First-principles data

1. hydroxylated α-cristobalite SiO2(101) (single silanols, 4.9 OH/nm²), band of the C-C stretch of CH2 bonded to two C (mixed with the rock of CH2 bonded to two C; the 2nd highest in wavenumber of 4 such; one mode per cell) at the reacting site after the step O-H* + Ir(EtCp)(cod) → O-Ir(cod)* + EtCpH (cod = 1,5-cyclooctadiene), supercell cross-section 1.6 nm²: r2SCAN+rVV10 (remark: not checked against measurements; the product may have lower forms) infrared intensity (per cell, field normal to the surface) 8.9 km/mol
2. (2×1)-reconstructed Si(001) with all other surface sites left bare, band of the antisymmetric Si-H stretch of SiH2 bonded to two Si (one mode per cell) at the reacting site before the step SiH2* → Si* + H2(g) (bridging the two atoms of one dimer (Si and Si)), supercell cross-section 2.4 nm²: r2SCAN+rVV10 (remark: not checked against measurements) infrared intensity (per cell, field normal to the surface) 0.0 km/mol